DFT results

We ran PBEsol on a 2D form of Ni2SeTe (+2.4% uniaxial strain along the shortest lattice vector) and found that its ⟨dNN⟩ is 2.336 Å, its height difference Δz between the highest and lowest atoms is 3.398 Å, its minimum first-shell distance around Se is 2.283 Å, its longest center-to-vertex distance in the Se coordination polyhedron is 2.341 Å and its lateral strain ε_lat (in-plane) is -0.940 %.
When ZrTiSi2 (zirconium titanium silicide) (Pmn2_1) is calculated with PBE, the D(E) averaged from about 0.2 eV below to about 0.2 eV above EF is 0.302 states/eV per atom.
We ran PET-MAD-S 1.6 (machine-learned potential) on YScBN3 (P3m1) (remark: without LO-TO splitting) and found that its highest phonon wavenumber at q = 0 (without LO–TO splitting) is 688 cm^-1.
When HfCl4 (P2/c) (-0.75% biaxial strain in the (001) plane) is calculated with PBE0@PBE, the theoretical VBM–CBM gap is 6.18 eV.
We ran PBE+U on NiGa2O4 (Imma) and found that its maximum local spin moment is 1.770 μB.
We ran PBE on VNbO4 (vanadium niobium oxide) (I-4m2) (remark: doubtful: it includes the strain energy of another functional's geometry) and found that its formation energy from the elements is -2.49 eV atom⁻¹.
We ran r2SCAN on W2Mo2S3Te5 (Pm) (remark: doubtful: it includes the strain energy of another functional's geometry) and found that its formation energy from the elements is -0.46 eV atom⁻¹.
We ran r2SCANh on SnZnSe2 (tin zinc selenide) (P-6m2) and found that its theoretical VBM–CBM gap is 0.90 eV.
We ran PBE0@PBE on CaCdC2O6 (R-3) and found that its theoretical minimum direct band gap is 7.161 eV.
We ran PBE+U on Cd2CoBiO6 (cadmium cobalt bismuth oxide) (Cmc2_1) and found that its V/N is 13.6 Å³ per atom.
When CdZn5STe5 (P3m1) is calculated with SevenNet-l3i5 (machine-learned potential) (remark: without LO-TO splitting), the highest phonon wavenumber at q = 0 (without LO–TO splitting) is 279 cm^-1.
We ran PBE+U on V3CoAg3O8 (vanadium cobalt silver oxide) (P-1) and found that its theoretical Eg sampled on the k-grid (possibly larger than the full-zone gap, set to 0 when less than 0.1 eV) is 0.89 eV.
We ran PW91 on Ag3NiAl4 intermetallic (R3) and found that its D(E) averaged from about 0.2 eV below to about 0.2 eV above EF is 0.279 states/eV per atom.
We ran rSCAN on Ti3GaN4 (titanium gallium nitride) (Pm-3m) (remark: doubtful: it includes the strain energy of another functional's geometry) and found that its formation energy from the elements is -1.42 eV atom⁻¹.
When Mn2CoNiSb2 (manganese cobalt nickel antimonide) (R3m) (-1.6% equibiaxial strain in (11-20)) is calculated with PBE, the relative change in the (11-20) interplanar spacing is 1.369 %.
When MnVO4 (manganese vanadium oxide) (Cmmm) is calculated with SevenNet-0 (machine-learned potential), the Hill-averaged shear modulus GH is 57.49 GPa and the E_Hill is 153.0 GPa.
When SrYNiO4 (strontium yttrium nickel oxide) (Pnma) is calculated with PBE+U, the formation energy from the elements is -2.68 eV atom⁻¹.
We ran r2SCAN on IrCo3Si4 (iridium cobalt silicide) (R3) (+2% uniaxial deformation along [0001]) (remark: without LO-TO splitting) and found that its highest phonon wavenumber at q = 0 (without LO–TO splitting) is 422 cm^-1.
We ran PBE+D3(BJ) on GaAlP2 (P3m1) (at 2 GPa) and found that its V/N is 19.9 Å³ per atom.
When LiF (lithium fluoride) is calculated with PBEsol, the cell length a is 3.998 Å, the volumetric mass density is 2.695 g/cm^3, the ⟨dNN⟩ is 1.999 Å, the minimum first-shell distance around Li is 1.999 Å and the longest center-to-vertex distance in the Li coordination polyhedron is 1.999 Å. Measurements on it find a = 4.027 Å (single crystal, from 2d spacing of (200) planes) and a density of 2.64 g/cm³ (NaCl type).
When anatase-type ZrO2 (I4_1/amd) (-3% equibiaxial strain in (110)) is calculated with r2SCAN, the energy relative to the unstrained structure is 14.66 meV atom⁻¹ and the average in-plane normal stress (+ tensile, − compressive) is -5.484 GPa.
We ran LDA on Zn5Sb (zinc antimonide) (R32) and found that its D(E) averaged from about 0.2 eV below to about 0.2 eV above EF is 0.287 states/eV per atom.
When Sc3AlN4 (Cmmm) (+1.6% biaxial strain in the (001) plane) is calculated with PET-OMAD-S (machine-learned potential), the softest optical mode frequency at q = 0 (negative if unstable) is 136.8 cm^-1.
We ran rev-vdW-DF2 on WTaSe4 (tungsten tantalum selenide) (P-6m2) and found that its formation energy from the elements is -0.67 eV atom⁻¹.